Simulation summary

| Formula | Space group | Case | Method | Remark | Softest optical mode frequency at q = 0 (negative if unstable) [cm-1] |
|---|---|---|---|---|---|
| tetragonal Zn4Co5Ta | P4/mmm, tetragonal | - | GGA-PBEsol | - | 73.43 |
| hexagonal InSr2 | P-62m, hexagonal | - | HSE | - | 39.10 |
| cubic Ga2Np | Fd-3m, cubic | - | r²SCAN | doubtful | 84.97 |
| rhombohedral PbTlBr3 | R-3c, rhombohedral | - | PET-OMAD-S (machine-learned potential) | - | -36.77 |
| triclinic C24H10F24N10Ir2 | P-1, triclinic | - | rVV10 | - | 23.48 |
| C10H14O4Pt | P-1 | at 4 GPa | rVV10 | - | 46.07 |
| cubic AlNiMnNb | F-43m, cubic | - | MACE-MPA-0 (machine-learned potential) | - | 158.6 |
| rhombohedral AlGaInScS6 | R3, rhombohedral | - | GGA-PBEsol | - | 69.24 |